Computed values

We ran r2SCAN+D3(BJ) on the neutral H interstitial in NbMoS2Se2 in Pmm2, #25 (24 atoms per supercell) and found that its largest shift of a host atom is 0.055 Å. When neutral interstitial Sn in Sr5Sn3 in Fmmm, #69 (32 atoms per supercell) is calculated with r2SCAN, the largest shift of a host atom is 0.996 Å. We ran r2SCAN on neutral interstitial Zn in zinc blende ZnPo (32 atoms per supercell) and found that its largest shift of a host atom is 0.087 Å. We ran r2SCAN on the neutral H interstitial in Mg2Cd3S3Te2 in Cm, #8 (30 atoms per supercell) and found that its largest shift of a host atom is 0.461 Å. We ran HSE06 on neutral interstitial Cl in Rb2ScInCl6 in R-3, #148 (30 atoms per supercell) and found that its largest shift of a host atom is 1.220 Å. When a neutral S monovacancy (3-fold site) in a sheet of Sb2STe2 (40 atoms per supercell) is calculated with HSE06 (remark: doubtful: the cells may differ in a second way, such as a distortion that only some of them made, so their differences needn't come from the stated change), the largest shift of a host atom is 0.860 Å. We ran r2SCAN on neutral interstitial Au in AuCu5Sn5Bi in P1, #1 (24 atoms per supercell) and found that its largest shift of a host atom is 0.373 Å. When a neutral Ba interstitial in Li4Ba3Bi4 in C2/m (33-atom cell) is calculated with r2SCAN, the largest shift of a host atom is 5.045 Å. When a neutral Cu interstitial in rock-salt AgBr in Fm-3m (32-atom cell) is calculated with r2SCAN, the largest shift of a host atom is 0.210 Å. We ran r2SCAN on the neutral Li interstitial in CsRbHgF6 in P3m1, #156 (27 atoms per supercell) and found that its largest shift of a host atom is 0.267 Å. We ran r2SCAN+D3(BJ) on neutral interstitial Nb in K2NbCl6 in P-3m1, #164 (27 atoms per supercell) and found that its largest shift of a host atom is 0.487 Å. We ran r2SCAN on neutral interstitial I in CsGeO6I in P312, #149 (27 atoms per supercell) and found that its largest shift of a host atom is 0.916 Å. We ran r2SCAN on neutral interstitial Sb in BaCaSbBr in R-3m, #166 (32 atoms per supercell) and found that its largest shift of a host atom is 0.265 Å. We ran r2SCAN on the neutral He interstitial in K2IrF6 in P-3m1, #164 (27 atoms per supercell) and found that its largest shift of a host atom is 0.225 Å. We ran r2SCAN on a neutral H interstitial in NiAuTe4 in P2/m (24-atom cell) and found that its largest shift of a host atom is 0.542 Å. We ran r2SCAN on the neutral B interstitial in BaFe2Al9 in P6/mmm, #191 (24 atoms per supercell) and found that its largest shift of a host atom is 0.452 Å. We ran r2SCAN on the neutral Li interstitial in portlandite (CaH2O2) (70 atoms per supercell) and found that its largest shift of a host atom is 1.254 Å. When the neutral O interstitial in Fr3IrF6 in Fm-3m, #225 (30 atoms per supercell) is calculated with r2SCAN, the largest shift of a host atom is 0.776 Å. When neutral interstitial Cl in RhTe6Cl3 in R-3c, #167 (40 atoms per supercell) is calculated with r2SCAN+D3(BJ), the largest shift of a host atom is 1.096 Å. When the neutral F interstitial in GaAl6P6As in R3m, #160 (42 atoms per supercell) is calculated with r2SCAN, the largest shift of a host atom is 0.352 Å. We ran PBEsol on a neutral O interstitial in FePd2Cu in P4/mmm (32-atom cell) and found that its largest shift of a host atom is 0.287 Å. When a neutral O interstitial in ScNbCo4 in F-43m (24-atom cell) is calculated with r2SCAN, the largest shift of a host atom is 0.431 Å. When the neutral Ar interstitial in LiAgCl2 in P-4m2, #115 (32 atoms per supercell) is calculated with HSE06, the largest shift of a host atom is 1.748 Å. When neutral interstitial Ga in Ba2Ga7Sn in P-4m2, #115 (30 atoms per supercell) is calculated with r2SCAN, the largest shift of a host atom is 0.823 Å. We ran r2SCAN on neutral interstitial Ge in NaGeBiTe3 in P3m1, #156 (24 atoms per supercell) and found that its largest shift of a host atom is 0.366 Å. When the neutral C interstitial in Nb2WMo in P4/mmm, #123 (32 atoms per supercell) is calculated with r2SCAN, the largest shift of a host atom is 0.327 Å. We ran r2SCAN on the neutral Ar interstitial in Hf12TiAl3 in P4/mmm, #123 (32 atoms per supercell) and found that its largest shift of a host atom is 0.594 Å. When neutral interstitial Zn in KZnB3O6 in P-1, #2 (44 atoms per supercell) is calculated with HSE06, the largest shift of a host atom is 0.537 Å. When a neutral O interstitial in Hf3Cu2Zn9 in C2/m (28-atom cell) is calculated with r2SCAN, the largest shift of a host atom is 0.365 Å. When the neutral O interstitial in Sn3Si5 in Pm, #6 (32 atoms per supercell) is calculated with r2SCAN, the largest shift of a host atom is 0.435 Å. When the neutral H interstitial in LaCu3Ga4 in P4/mmm, #123 (32 atoms per supercell) is calculated with r2SCAN, the largest shift of a host atom is 0.082 Å. We ran PBEsol on the neutral N interstitial in Mn2PtNi9 in Cmmm, #65 (24 atoms per supercell) and found that its largest shift of a host atom is 0.086 Å.